Q: What does GGA-PBEsol give for Pd3P (No. 62)?
A: The e-ph-limited resistivity at 300 K, minimised over current direction is 32.51 μΩ cm, the resistivity anisotropy ρ_max/ρ_min is 1.17, the phonon-limited electrical resistivity at 77 K from the Ziman formula is 6.97 μΩ cm, the phonon-limited TCR at 300 K is 0.354 % per K, the electron momentum relaxation time at 300 K (Drude model) is 9.6 fs and the plasma frequency (PBEsol) is 3.78 eV.

Task: estimate the r²SCAN result for the (101) surface of TiRhSi (Pnma).
Answer: E_vac − EF 4.07 eV

Task: estimate the HSE06, on the structure from r2SCAN+U result for GeV3O9 (P4/ncc).
Answer: high-frequency dielectric constant 3.59

Q: What does r²SCAN give for Ta3ZrC4 (No. 139)?
A: The net magnetic moment μ is 0.00 μB per atom.

Task: estimate the r²SCAN result for the SnNi4 (001) surface (No. 74).
Answer: E_surf 1.64 J/m2

Q: What does r²SCAN give for the NbTaCu6S8 (100) surface (No. 115)?
A: The E_surf is 0.65 J/m2.

Task: estimate the GGA-PBEsol result for Co2Fe (No. 139).
Answer: e-ph-limited resistivity at 300 K, minimised over current direction 2.53 μΩ cm, mean spin polarisation of the phonon-limited current 91 %, magnitude of the average transport spin polarization (electron–phonon scattering only) 91 % and maximum spin polarization of the phonon-limited current over all directions 93 %

Q: What does r2SCAN+D4 give for the (100) surface of LaBiO2I2 (P4mm) (remark: perhaps lowered by a distortion)?
A: The E_surf is 0.62 J/m2.

Task: estimate the HSE result for titanium orthosilicate (TiSiO4) (No. 141).
Answer: theoretical electronic band gap 4.44 eV

Task: estimate the HSE result for ZrCe2O6 (No. 164).
Answer: theoretical electronic band gap 3.43 eV

Task: estimate the r²SCAN result for Sc3AgGa2 (P-3m1).
Answer: crystallographic density Dx 5.52 g/cm^3, decomposition energy ΔEd (compound minus competing phases) 28 meV atom⁻¹, cohesive energy 3.98 eV atom⁻¹ and density of states at the Fermi level 0.61 per eV per atom

Q: What does r²SCAN give for the B20 RuGe (111) surface (remark: may be polar)?
A: The E_surf is 1.94 J/m2.

Task: estimate the r²SCAN result for ZnPdTm (No. 189) (remark: 4f moments left out).
Answer: net magnetic moment μ 0.00 μB per atom

Q: What does r2SCAN, without spin-orbit coupling, over all directions give for Ta3YO9 (No. 11)?
A: The electron effective mass is 1.03 mₑ.

Q: What does GGA-PBEsol give for the TiMgDy2O6 (010) surface (No. 14)?
A: The E_surf is 1.35 J/m2.

Task: estimate the r²SCAN result for the Co4Mg9La11 (100) surface (No. 65) (remark: perhaps lowered by a distortion).
Answer: E_surf 0.81 J/m2